Simulation summary

compound	case	functional	remark	defect energy offset between the two domains, magnitude [eV]
Y in place of Hf paired with a vacancy of O at the 180° domain wall on (100) in polar orthorhombic (Pca21) Hf0.5Zr0.5O2	with the tetragonal pattern kept and the polar layers in register, cations ordered in planes that alternate along c, charge +1, defect at (0, 0, 0) and (0.25, -0.25, 0.25) of the non-polar parent's cell, 3-fold O site, one defect per 51 Å² of wall	r2SCAN on r2SCAN+rVV10 geometries	not checked against measurements; the defect changes its form as the wall passes; uncorrected for its images' field, which can attract the wall	0.113